Simulation summary

Compound  Space group  System  Method  Remark  Result
amorphous InGaZnO_x (In/Ga/Zn molar ratio 1/4/1)  -  In atom (with a share of the trapped electrons; neighbours O at 2.19 and 2.22 Å; nearest metal Ga at 3.28 Å; 2.49 Å from the defect) at an O vacancy holding one H (charge -1; as H on metal; the missing O was bonded to 1 In and 2 Ga; nearest metals Ga at 1.8 Å, Ga at 2.0 Å, In at 2.5 Å, Zn at 3.3 Å and Ga at 3.4 Å)  LAK ΔSCF on r²SCAN geometries  not checked against measurements; a learned potential made the glass; it may ionize in a larger cell; metals trap two of the electrons, and in HSE06 such forms are almost never as stable as charge +1; without the cell's charged background, about 0.2 eV higher per unit of positive charge  In 3d core-level binding energy shift relative to the In average in the defect-free film -1.05 eV
Ge–Ge bond breaking in Ge(GeH3)2(OH)–GeH3 by hydrolysis under acid (H3O⁺) in aqueous medium, a molecular model of germanium  -  with 3 extra water molecules treated explicitly, 1 mol L⁻¹ etchant, direct pathway involving no adduct  ωB97M-V/SMD//B3LYP-D4  this method missed its lab check; the change with temperature is unreliable; probably too high, as the hydronium must stay beside the bond; ωB97M-V's barriers for Ge and SiGe are far above those from measured etch rates  ΔG‡(80 °C, largest rise from reactants or any earlier minimum) 174.8 kJ mol⁻¹; lg(k/s⁻¹) per bond from Eyring theory at 80 °C and c(etchant) = 1 mol/L -13.0; ΔG‡(160 °C, largest rise from reactants or any earlier minimum) 190.9 kJ mol⁻¹; lg(k/s⁻¹) per bond from Eyring theory at 160 °C and c(etchant) = 1 mol/L -10.1
InP  -  In_P center, N↑ − N↓ equivalent to 0 μB at q = +4 and 1 μB at q = +3  DFT (r2SCAN)  one charge is never the lowest (negative U); one vibration describes it poorly; one charge would lose its carrier to a band; such values missed their lab check  energy of the effective phonon mode at charge +4, 1D configuration coordinate for the +4/+3 transition 10 meV; HR factor, q = +3, starting at the q = +4 geometry 99; energy of the effective phonon mode at charge +3, 1D configuration coordinate for the +4/+3 transition 5 meV
SiH2Cl2* → SiH2Cl* + Cl* step on Co/Si-terminated CoSi(100) carrying 2.6 preadsorbed acetylacetonate (acac) ligands per nm²  -  1.56 nm² cell, acac: acetylacetonate  rev-vdW-DF2  this method missed its lab check on clean surfaces' barriers; it may split as it lands; the barrier may be too low, as DFT didn't follow the whole path  activation barrier relative to the adsorbed reactant 0.95 eV
Si on Ga's site with added H near the interface of Si3N4 on the polar faces of GaN  -  d = 0.8 Å into GaN, interface 1: Ga-polar GaN(0001)/Si3N4  DFT (r2SCAN)  one site in one model; one charge is only metastable; its depth differs with its charge; the same calculation in HSE06 missed its lab check  thermodynamic charge-state transition energy (+2/+1) from the valence band top of GaN 3.29 eV
rutile SnO2  P42/mnm  Ni_Sn center, charge -1, spin 3/2, about D2h symmetry, nucleus: Sn with 6 O at 2.06 to 2.07 Å, 5.74 Å from the atom with the most spin, mean of 8 alike  r²SCAN on HSE06 geometries  the ground state is unsure; the isotropic part lacks core polarization  ¹¹⁹Sn isotropic hyperfine parameter 1.88 MHz; ¹¹⁹Sn dipolar hyperfine coupling T (A∥ = a_iso + 2T) -0.14 MHz
amorphous InGaZnO_x (In/Ga/Zn molar ratio 2/1/1)  -  O atom (of a hydroxyl; neighbours Zn at 2.02 Å (which has 5 O), In at 2.19 Å (6 O), In at 2.56 Å (5 O); H at 0.981 Å; 0.98 Å from the defect) at two interstitial H from a split H2 (charge 0; as one H on metal and a hydroxyl; the metals nearest to either H are In at 1.7 Å, Zn at 2.5 Å, Ga at 2.6 Å, In at 2.6 Å and Ga at 3.0 Å)  LAK ΔSCF on r²SCAN geometries  a learned potential made the glass; the structure isn't a minimum in HSE06  O 1s core-level binding energy shift relative to the O average in the defect-free film 1.62 eV
rutile GeO2  P42/mnm  Ni on Ge's site, net spin 0 μB at charge 0 and 1 μB at charge -1  DD-r²SCAN  -  ΔQ (0/-1) 1.25 amu^½ Å; largest single-atom relaxation between charge states 0 and -1 0.13 Å
c-BN  -  Mg_B center, charge 0, spin 1/2, about C3v symmetry, nucleus: N with 4 B at 1.56 Å, 4.85 Å from the atom with the most spin, mean of 3 alike  r²SCAN on HSE06 geometries  -  ¹⁴N NQCC 0.07 MHz; ∫(ρ↑ − ρ↓) dV over the atom's Voronoi cell 0.013 electrons
(-111) facet of monoclinic HfO2 hydroxylated to 2.3 terminal and 2.3 bridging OH sites per nm²  -  band of the C-H stretch of CH3 bonded to C (the lower in wavenumber of 2 such; one mode per cell) at the reacting site after the step O-H* + AlEt3 → O-AlEt2* + C2H6, 1.3 nm² per periodic cell  r²SCAN+rVV10  the product may have lower forms  bond length averaged over the stretching bonds 1.103 Å; Cartesian spring constant between the bonded atoms along the internuclear axis 26.6 eV/Å²
bare GaN(10-10)  -  ordered monolayer of the carboxylic acid C12H22O2 (R-COOH → RCOO* + H*, R = undec-10-enyl, H* on a surface anion), 2.43 molecules per nm², 2 per cell  optB88-vdW on rev-vdW-DF2 geometries  this kind of calculation missed its lab check; such changes were mostly too negative  work function shift ΔΦ on coating (vacuum-level step, excluding band bending) -1.13 eV
bare Ge(100), with buckled dimers (p(2×2))  -  Al atom (bonded to 3 C, and to Ge of the surface) of intact adsorbed AlEt3, coverage 0.78 per nm²  r²SCAN ΔSCF on r²SCAN+rVV10 geometries  its lab check passed, but had no case like this; its calibration, in a metal, may not carry over; at best metastable, as a reacted form is lower  BE(Al 2p3/2) relative to E_vac of the surface prior to adsorption (single-line experimental calibration) 76.36 eV
H-terminated Si(110) (one H per surface Si atom)  -  ordered monolayer of the alkene C10H20 (Si-H* + R-CH=CH2 → Si-CH2CH2R*, R = octyl), surface density 3.19 molecules per nm², 2 in each cell  r²SCAN+rVV10 on rev-vdW-DF2 geometries  not checked against measurements  reaction energy per molecule relative to the uncoated surface and gas-phase molecules (negative = favorable) -1.99 eV
reaction Al(EtCp)I* → Al(EtCp)* + I* on Al/Ir-terminated IrAl(110)  -  -  harmonic transition-state theory on rev-vdW-DF2  this method missed its lab check on barriers; an adsorbate's ring lies on the surface, and has nearly left its metal; the barrier may be far too high, as the path may not begin at the reactant's lowest pose; no saddle, as the path falls straight to the products  decadic logarithm of the forward rate coefficient in s⁻¹ at 200 °C 8.0; decadic logarithm of the forward rate coefficient in s⁻¹ at 300 °C 9.1; decadic logarithm of the forward rate coefficient in s⁻¹ at 400 °C 9.9
fluorinated wurtzite ZnO(10-10), with 11.9 F per nm²  -  surface Zn atom (bonded to 2 O and 2 F, and to F of the adsorbate; 2.7 Å below the adsorbate-free surface's top heavy atom) beside reacted XeF2 (split into FXe (on O) and F (on Zn)), coverage 0.75 per nm²  r²SCAN ΔSCF on r²SCAN+rVV10 geometries  its lab check passed, but had no case like this; the surface is metastable, as it has a lower form; other products may be lower  zinc 2p3/2 core-electron binding energy shift (ΔCEBE) from the same level in the substrate 0.70 eV; initial-state contribution to the Zn 2p3/2 core-level shift relative to the substrate peak 0.26 eV; ΔBE_final(Zn 2p3/2) vs. substrate peak 0.44 eV
the gas-phase dissociative ionization e⁻ + TePhCl → TeCl⁺ + Ph + 2 e⁻  -  -  CCSD(T)//ωB97X-D3(BJ)  not checked against measurements  thermodynamic threshold energy at 0 K 11.58 eV
the reaction WF6* → WF5* + F* on Si-terminated tetragonal WSi2(112) precovered with 14.5 Si per nm²  -  1.24 nm² cell  rev-vdW-DF2  this method missed its lab check on clean surfaces' barriers; the search may have missed a lower arrangement of the layer; the saddle is mainly another motion than the bond's breaking; it binds differently on the clean surface; the clean surface's value is doubtful  transition-state energy relative to that on the clean surface, both referenced to the gas phase 0.59 eV
amorphous Ga-Zn oxide (Ga:Zn = 2:1)  -  O atom (bonded to 1 Ga and 2 Zn; 3.74 Å from the defect) at an O vacancy (charge 0; the missing O was bonded to 2 Ga and 1 Zn; nearest metals Ga at 1.5 Å, Ga at 1.6 Å, Zn at 1.6 Å, Zn at 3.7 Å and Ga at 3.8 Å)  HSE06 on r²SCAN geometries  such values missed their lab check; a learned potential made the glass  ¹⁷O quadrupole coupling constant (C_Q) 6.61 MHz
elementary step CH3CH2I* → CH2CH2I* + H* on Ir(111) precovered with 1.9 cyclopentadienyl groups per nm²  -  slab cell with a surface area of 1.61 nm²  harmonic transition-state theory on r²SCAN+rVV10//rev-vdW-DF2  the same calculation in rev-vdW-DF2 missed its lab check on clean surfaces' barriers; the layer has a lower arrangement that the search missed; further bonds break past the saddle  decadic logarithm of the forward rate coefficient in s⁻¹ at 200 °C 11.1; decadic logarithm of the forward rate coefficient in s⁻¹ at 300 °C 11.4; decadic logarithm of the forward rate coefficient in s⁻¹ at 400 °C 11.7; log10 of the reverse reaction rate per site in s⁻¹ at unit coverages and 300 °C 8.8
cubic RuSi  Pm-3m  vanadium incorporated on the Si sublattice, chemical-potential range limited by precipitation of the pure elements or by vacancies forming spontaneously, without other compounds as competing phases  PBEsol on r²SCAN geometries  not checked against measurements; the lone guest isn't fully relaxed; a moment differs between the k-meshes  solution energy of V under Ru-rich conditions, relative to bulk V -0.13 eV; solution energy of V under Si-rich conditions, relative to bulk V 0.79 eV
bare monoclinic ZrO2(001)  -  ordered monolayer of the amine C4H11N (R-NH2 → RNH2*, R = butyl)  optB88-vdW on rev-vdW-DF2 geometries  this kind of calculation missed its lab check; at one density or more, includes a rearrangement of the surface  most favorable packing density by energy per molecule (2.48 or 3.73) 2.48 molecules/nm²
a-InGaZnO4 slab with a surface OH concentration of 6.9 per nm²  -  reaction O-H* + Si2H6 → O-SiH3* + SiH4 (first ligand exchange), A_cell = 1.16 nm²  r²SCAN+rVV10  one patch of a glass that a learned potential made  TS bond length of the new H-Si bond 2.33 Å; TS bond length of the new Si-O bond 1.72 Å; TS bond length of the scissile O-H bond 1.02 Å; Si-Si distance at the transition state (a bond that the reaction breaks) 3.07 Å
clean C54-TiSi2(001) slab  -  Cl atom (in Cl3W; bonded to W) of reacted WCl6 (split into Cl3W (on Si and Ti) and 3 × Cl (on Ti)), surface concentration Γ = 0.64 nm⁻²  r²SCAN ΔSCF on r²SCAN+rVV10 geometries  not checked against measurements; the thin slab distorts; the surface is metastable, as it has a lower form; other products may be lower; a charge-transfer final state, so the main line may lie higher  BE(Cl 2p3/2) + Φ(adsorbate-free surface) − BE(Cl 2p3/2, Cl bonded to W in WCl6 gas) -4.18 eV; Cl 2p3/2 BE shift due to final-state effects, referenced to Cl bound to W in WCl6 vapor (WF of the adsorbate-free surface added to the BE) -1.72 eV
wurtzite AlN  P63mc  C on N's site next to Zn on Al's site, charge -1, spin 1/2, about C3v symmetry, nucleus: N with 3 Al at 1.85 to 1.86 Å and 1 Zn at 2.00 Å, 3.3 Å from the atom with the most spin, mean of 3 alike  r²SCAN on HSE06 geometries  in a test radical the isotropic part was over 25% off the all-electron value  isotropic ¹⁴N hfcc 5.69 MHz; ¹⁴N dipolar HFCC A_dip (A∥ = A_iso + 2A_dip) 2.49 MHz
gaseous HfCl4(OH2)  -  name: aquatetrachlorohafnium  binary-encounter-Bethe (BEB) theory on G0W0 levels//ωB97X-D3(BJ)  not checked against measurements  total cross section for ionization by electron impact at 12 eV 0.128 Å²; total cross section for ionization by electron impact at 15 eV 2.81 Å²; total cross section for ionization by electron impact at 20 eV 7.75 Å²; total cross section for ionization by electron impact at 30 eV 14.2 Å²; total cross section for ionization by electron impact at 50 eV 19.2 Å²; total cross section for ionization by electron impact at 70 eV 20.1 Å²
hydroxylated α-Al2O3 (0001) with a bridging OH density of 15.3 nm⁻²  -  reaction O-H* + (O)2SiH(NMe2)* → (O)3SiH* + HNMe2 (later ligand exchange; following O-H* + SiH(NMe2)3 → O-SiH(NMe2)2* + HNMe2 and then O-H* + O-SiH(NMe2)2* → (O)2SiH(NMe2)* + HNMe2; the grafted Si is bonded to two O of the surface), A_cell = 1.37 nm²  r²SCAN+rVV10  not checked against measurements; the by-product is still bonded  reaction energy to the bound products, pre-desorption -0.08 eV; energy required to desorb the gaseous product 0.60 eV
β-Si3N4(0001) surface with 6.0 NH2/nm² and 6.0 NH/nm²  -  reaction N-H* + SiHCl3 → N-SiHCl2* + HCl (first ligand exchange), in-plane supercell area 1.50 nm²  transition-state theory on ωB97M-V//r²SCAN+rVV10  r2SCAN+rVV10 missed its lab check on barriers; a lower path may exist  log10 k (s⁻¹) for barrier crossing from the adsorbed state, 300 °C 7.5; log10 k (s⁻¹) for barrier crossing from the adsorbed state, 400 °C 8.1
tetrakis(dimethylamido)hafnium(IV) on the clean TaC(100) surface  -  intact molecule, surface coverage 0.78 nm^-2  vdW-DF2  the same calculation in r2SCAN+rVV10 missed its lab check  ΔE_ads (negative means binding) -2.09 eV
single Fe adatom on clean MgO(100)  -  -  HSE06+D3(BJ)//r²SCAN+rVV10  the same calculation in r2SCAN+rVV10 missed its lab check on metal adatoms  ΔE_ads from the free atom (negative = exothermic) -1.441 eV
Zn segregant at the N-terminated Rh(111)/TiN(111) coincidence interface  -  one solute atom per 1.00 nm², with TiN strained -0.4% and -0.4% to fit a 16:13 surface-cell match at 13.9° rotation  RPBE  the same calculation in r2SCAN missed its lab check; an idealized interface, with no sites tried inside the TiN  solute-induced change in the work of separation per solute atom in the Rice-Wang model, solute on the Rh side after fracture (negative = embrittling) -0.22 eV
amorphous InGaZnO_x (In/Ga/Zn molar ratio 2/3/1)  -  O atom (bonded to 3 Ga at 1.86 to 2.09 Å), pristine structure from quench run 7  r²SCAN with semicore states  such values missed their lab check; a learned potential made the glass  ¹⁷O quadrupole coupling constant (C_Q) 4.21 MHz
the fourth transition state in the aqueous cleavage of the Si-Si bond of SiH2(OH)-SiH3 (a cluster model of silicon) by HF2⁻ with NH4⁺  -  3 further explicit waters, etchant at 1 mol/L, its parts already together, associative path; at this point: H transfer  ωB97M-V/SMD//B3LYP-D4  -  IAO atomic charge at the Si centre 1.44 e; leaving Si atom charge (IAO) -0.08 e